DFT results

Crystal	System	Method	Remark	N_s↑ − N_s↓ in the atom's PAW sphere [electrons]
Ga2O3 (amorphous)	H atom (neighbours Ga at 1.64 Å (which has 3 O), Ga at 2.05 Å (3 O); nearest O at 2.56 and 2.73 Å) at an O vacancy holding one H (charge 0; as H on metal; the missing O was bonded to 3 Ga; nearest metals Ga at 1.8 Å, Ga at 2.2 Å, Ga at 2.2 Å, Ga at 3.0 Å and Ga at 3.2 Å)	LAK on r2SCAN geometries	a learned potential made the glass; this form is never the stable one in HSE06	-0.006